| compound | symmetry | system | method | result |
|---|---|---|---|---|
| CdScLaMg | No. 216 | - | SevenNet-0 (machine-learned potential) | lowest ω_opt(Γ) (< 0 if imaginary) 79.64 1/cm |
| Zn2Cu2CdSe5 | No. 160 | - | SevenNet-l3i5 (machine-learned potential) | incompressibility 55 GPa |
| Al4AsSe3 | No. 139 | - | r²SCAN | D(E) averaged from about 0.2 eV below to about 0.2 eV above E_F 0.303 states/eV per atom |
| TiRhNiCu | Pmmm | - | HSE06 | speed of sound (shear waves, polycrystal) 3.247 km s⁻¹; Debye characteristic temperature from elastic data 464.0 K |
| SrO2 | C2/c | -0.75% biaxial strain in the (001) plane | PBEsol | E_strained − E_unstrained 0.868 meV/atom; average in-plane normal stress (+ tensile, − compressive) -1.029 GPa |
| Ga2CuPd2Y | No. 164 | - | PBEsol | D(E) averaged from about 0.2 eV below to about 0.2 eV above E_F 0.449 states/eV per atom; shear modulus (VRH average) 23.08 GPa; aggregate Young's modulus Y (VRH) 64.96 GPa; C11 212.0 GPa; C12 117.3 GPa; C13 80.27 GPa |
| KCsSe | No. 166 | - | AM05 | cell volume per atom 44.0 Å³/atom |
| MnPtCaSi2 | No. 119 | - | HSE06 | net magnetization 0.76 μ_B/atom |